Computed values

| formula | functional | remark | forward barrier Ea,fwd, referenced to the adsorbed reactant [eV] |
|---|---|---|---|
| dissociation of adsorbed CH2CH(CH)O into adsorbed CHCH(CH)O and H on Ir(211) | r²SCAN+rVV10//rev-vdW-DF2 | the same calculation in rev-vdW-DF2 missed its lab check | 0.48 |